{"compound": "Ir6Al2B", "system": "(111) slab, about 9 Å thick (on the ordered crystal's own axes), with Ga for the outermost Al", "method": "GGA-PBEsol", "density of electronic states g(E) within roughly 0.2 eV on either side of the Fermi level [states/eV per atom]": 0.895}
{"compound": "tetragonal NbAu2", "space_group": "I4/mmm, tetragonal", "method": "GGA-PBEsol", "remark": "doubtful", "density of electronic states g(E) within roughly 0.2 eV on either side of the Fermi level [states/eV per atom]": 0.604, "average band velocity magnitude at E_F [10⁵ m/s]": 7.003}
{"compound": "Ba2TaO4", "space_group": "I4/mmm", "method": "HISS", "density of electronic states g(E) within roughly 0.2 eV on either side of the Fermi level [states/eV per atom]": 0.244}
{"compound": "(001)-oriented cubic BaPdGe surface", "space_group": "P2_13, cubic", "system": "10.1 Å film", "method": "HISS", "density of electronic states g(E) within roughly 0.2 eV on either side of the Fermi level [states/eV per atom]": 0.536}